DD-PBE0 on HSE06 geometries run on alpha-quartz SiO2, hydrogen interstitial defect adjacent to a carbon-on-oxygen substitution, charge 0, spin 1/2, about C1 symmetry, nucleus: O with 2 Si at 1.61 to 1.62 Å, 2.79 Å from the atom with the most spin finished: a_iso(¹⁷O) = -3.94 MHz, ¹⁷O anisotropic hfi parameter (A∥ − a)/2 = -3.24 MHz, ¹⁷O quadrupole coupling constant = -5.18 MHz, ∫(ρ↑ − ρ↓) dV over the atom's Voronoi cell = 0.018 electrons
r2SCAN with HSE06 band edges run on BN in No. 216, cobalt-on-boron substitution, chemical potentials referenced to the elemental phases (remark: not checked against measurements) finished: formation energy (EF = Eg/2) = 6.78 eV, most stable charge state with the Fermi level at midgap = -1 e
optB88-vdW//rev-vdW-DF2 run on NH on the (211) surface of rhodium (remark: the same calculation in rev-vdW-DF2 missed its lab check) finished: formation energy relative to NH3(g) and H2(g) = -0.23 eV
PBEsol ΔSCF on HSE06 geometries run on bixbyite In2O3(001) capped with amorphous Al2O3, O atom (bonded to 1 H at 0.96 Å and 2 Al at 1.81 to 1.87 Å; bonded to the added H; 3.6 Å into the amorphous Al2O3 from the interface) at interstitial H (charge +1; 4.2 Å into the amorphous Al2O3 from the interface) in a stack (remark: atoms' shifts narrowly missed their lab check; one small model of the interface; includes a wider rearrangement of the stack; includes this model's interface dipole) finished: core-level O 1s binding-energy shift (relative to the mean line inside the bixbyite In2O3 without the defect) = 2.92 eV, initial-state part of the O 1s shift (relative to the mean line inside the bixbyite In2O3 without the defect) = 1.05 eV, final-state (screening) part of the O 1s shift (relative to the mean line inside the bixbyite In2O3 without the defect) = 1.87 eV